Computed values

Q: What does DFT-PBEsol give for Zr3PtCu2Al3 [P31m]?
A: The density of states within about 0.4 eV of the Fermi energy is 0.549 states/eV per atom.